DFT results

We ran r2SCAN meta-GGA on a neutral Ga interstitial in ScGa3Al2N6 (R3) (48-atom cell, from the pure elements) and found that its E_form is 7.71 eV. When a S dopant on a Se site in titanium monoselenide (P-6m2, no. 187) (1 in 18) is calculated with r2SCAN+D3(BJ)-ATM, the ΔE_sub is -0.73 eV. We ran PET-OMat-S (machine-learned potential) on the (11-20) CaZn surface (R-3m, no. 166) (10.9 Å film) and found that its surface energy σ is 0.57 J/m2. We ran SCAN+rVV10 on the (100) surface of BaSiTe3 (P-1) (5.6 Å film) and found that its ionization potential (IP) is 5.15 eV. When the (110) ordered FeGe0.5Si0.5 surface (P4/mmm, no. 123) (7.9 Å film) is calculated with DFT (PBEsol), the theoretical energy band gap is 0.00 eV. When a sheet of WReS3Se (Cm) (2 layers) is calculated with rVV10, the cleavage energy is 0.50 J/m2. We ran HISS on the (010) GeSi3C3Sn surface (Amm2, no. 38) (17.2 Å film) (remark: doubtful) and found that its N(E) within ~0.2 eV of E_F is 0.190 states/eV per atom. When Y4PdS2 (Cmcm, no. 63) is calculated with HSE06 hybrid DFT, the N(E) within ~0.4 eV of E_F is 0.477 states/eV per atom. We ran HSE06 hybrid DFT on a thin film exposing the (110) face of YScIrZn (about 10 Å thick, with Lu for the outermost Sc) and found that its WF is 3.36 eV. We ran DFT (PBEsol) on CsErS2 (R-3m, no. 166) and found that its formation energy per atom is -1.81 eV/atom. When Ba2PdAg3Sb4 (P-4m2, no. 115) is calculated with r2SCAN+SOC, the N(E) within ~0.4 eV of E_F is 0.409 states/eV per atom. We ran HSE06+D3(BJ) on a 2D sheet of IrSnSe4 (C2/m, no. 12) (2 layers) and found that its WF is 6.15 eV. When BiAs3 (R-3m, no. 166) is calculated with DFT-LDA, the N(E) within ~0.2 eV of E_F is 0.135 states/eV per atom. When a neutral Ge vacancy (next to 5 Ge, 1 Nb and 4 Ti) in Ti3NbGe8 (C222, no. 21) (24-atom cell) is calculated with vdW-DF3-opt1, the N(E) within ~0.4 eV of E_F is 0.487 states/eV per atom. When Fe3Co2Pd4Ni3 (Pmm2, no. 25) is calculated with r2SCAN meta-GGA, the unit cell dimension a is 3.705 angstrom, the unit-cell edge length b is 3.719 angstrom and the lattice parameter c is 10.94 angstrom. When a Zr dopant on a Lu site (site 2 of 3) in YLuO3 (Cm, no. 8) (1 in 6) is calculated with PET-OMat-S (machine-learned potential), the ΔE_sub is 1.60 eV. We ran rVV10 on a 2D sheet of In2SiS3 (P-1, no. 2) (3 layers) (remark: doubtful: the k-points may have missed a band edge, or a crossing of bands) and found that its electron affinity is 3.16 eV. When the (100) K2MgSnTe4 surface (I-42m, no. 121) (17.1 Å film) is calculated with SOGGA, the electron affinity is 4.26 eV. We ran DFT (PBEsol) on V3Mn2Co (P4/mmm, no. 123) and found that its B_0 is 251 GPa. When the (100) surface of Y2ScIn2 (P4/mbm) (15.6 Å film) is calculated with DFT-LDA, the WF is 3.59 eV. When Zn3AsPO8 (P1, no. 1) is calculated with DFT (PBEsol), the isotropic Poisson ratio (VRH) is 0.304, the longitudinal sound speed in the polycrystalline material is 5.280 km/s, the speed of sound (shear waves, polycrystal) is 2.802 km/s and the Debye temperature Θ_D from the average sound velocity is 411.2 K. When a vanadium dopant on a Hf site in ordered Hf0.5Zr0.25Ti0.25Se2 (P2/m, no. 10) (1 in 6) is calculated with r2SCAN+rVV10 (remark: doubtful: the moment doesn't fit the electron count, so bands are partly filled on this k-mesh), the theoretical HOMO-LUMO gap is 0.000 eV. We ran r2SCAN meta-GGA on an Y dopant on a La site in LaPdZn (P31m, no. 157) (1 in 9) and found that its ΔE_sub is -0.10 eV. When Ta3VMn2Os2 (I4mm) is calculated with MACE-MPA-0 (machine-learned potential), the B_0 is 268 GPa.